Simulation summary

According to WC, Cs2PdCuF6 in Fm-3m has an electronic density of states near the Fermi level (within about 0.2 eV) of 0.405 states/eV per atom.